Computed values

DFT (r2SCAN) run on RbAuSeS2 [C2/c], (100) surface, 12.1 Å film (remark: doubtful: the cells may differ in a second way, such as a distortion that only some of them made, so their differences needn't come from the stated change) finished: surface energy per unit area = 0.18 J m⁻²
DFT (r2SCAN) run on Hg3Cd3Se2Te4 [No. 1], neutral Cd vacancy (V_{Cd}) (site 2 of 3), 24-atom cell, from the pure elements finished: E_form = 2.35 eV
hybrid DFT (HSE06) run on zhangpeishanite (BaFCl), (100) facet, 4.4 Å film finished: CBM depth below vacuum = 1.37 eV
hybrid DFT (HSE06) run on PdMgSrBa [No. 160] finished: computed bandgap energy = 0.00 eV
PET-OMat-S (machine-learned potential) run on NbTiHfSi6 [No. 44], (110) facet, 9.1 Å film finished: surface energy per unit area = 1.31 J m⁻²
MVS run on SnInPt4Ba2 [No. 164] finished: electronic DOS in a window of about ±0.4 eV centered on the Fermi energy = 0.441 states/eV per atom
DFT (r2SCAN) run on GaSc5N6 [No. 47], N-site O (O_{N}) (site 2 of 4), 1 in 24 finished: a-axis length = 3.153 Å, b-axis length = 4.472 Å, unit cell dimension c = 9.428 Å, average nearest-neighbor distance at the 6-coordinate dopant site = 2.291 Å, relative variation of the volume per atom = -0.010 %
MACE-MPA-0 (machine-learned potential) run on MgHf2Ni2 [P4/mbm] finished: enthalpy of formation = -0.41 eV/atom
BLYP run on delafossite PdCoO2 [R-3m], Bi substituting for Co, 14.3% Bi finished: electronic DOS in a window of about ±0.4 eV centered on the Fermi energy = 0.517 states/eV per atom
r²SCAN+rVV10 run on Ni3Ti-type Pt3Ti, Ti-site Fe (Fe_{Ti}) (site 2 of 2), 1 in 8 finished: substitution energy = 2.45 eV
PET-OMAD-S (machine-learned potential) run on Sn3Ag2Se8 [No. 12], Sn-site Al (Al_{Sn}) (site 2 of 2), 1 in 6 finished: substitution energy = -0.87 eV
DFT (PBEsol) run on Zn3Rh2IrZr3 [No. 189], (10-10) facet, 18.8 Å film finished: work function Φ = 4.00 eV
DFT (r2SCAN) run on Mo2W5 [No. 166], neutral W vacancy (V_{W}) (next to 4 Mo and 4 W), 28-atom cell finished: average outward breathing displacement of the defect's nearest neighbours = -0.010 Å, maximum displacement of a host atom from its unrelaxed position = 0.032 Å
r²SCAN+SOC run on Ru2MoHf3 [No. 123], (110) facet, 4.5 Å film finished: computed bandgap energy = 0.00 eV
HISS run on Ga3InSe4 [No. 8], sheet, 2 layers finished: computed bandgap energy = 2.58 eV
hybrid DFT (HSE06) run on TiHf2Te6, neutral Ti-on-Te antisite defect (Ti_{Te}) (next to 3 Hf) in a sheet, 27-atom cell, from the pure elements (remark: doubtful: it includes the strain energy of another functional's geometry) finished: E_form = 4.14 eV
rVV10 run on MoO2Cl2 [Cc], sheet, 2 layers finished: energy of cleavage = 0.23 J m⁻²
hybrid DFT (HSE06) run on SnZnCu2Se2Te2 [No. 42] finished: electronic DOS in a window of about ±0.4 eV centered on the Fermi energy = 0.033 states/eV per atom
r²SCAN+D3(BJ) run on MnP-type iridium monosilicide, (110) facet, 9.8 Å film finished: electronic DOS in a window of about ±0.2 eV centered on the Fermi energy = 0.347 states/eV per atom
DFT (r2SCAN) run on YZrMo4 [F-43m], Hf substituting for Zr, 1 in 4 finished: a-axis length = 7.685 Å, average nearest-neighbor distance at the 16-coordinate dopant site = 3.216 Å, relative variation of the volume per atom = -0.219 %
HSE12 run on α-cristobalite beryllium difluoride [No. 92], (001) facet, 6.6 Å film finished: computed smallest direct gap = 9.742 eV
DFT (PBEsol) run on Al3Pd2IrY3 [No. 189], (10-10) facet, 12.1 Å film finished: surface energy per unit area = 1.47 J m⁻²
SCAN run on SnSi4 [Cm], Ge substituting for Si (site 2 of 5), 1 in 24 (remark: doubtful: it includes the strain energy of another functional's geometry) finished: substitution energy = 0.04 eV
DFT (r2SCAN) run on Ta4Pt [I4/m], neutral Pt vacancy, 25-atom cell finished: electronic DOS in a window of about ±0.4 eV centered on the Fermi energy = 0.763 states/eV per atom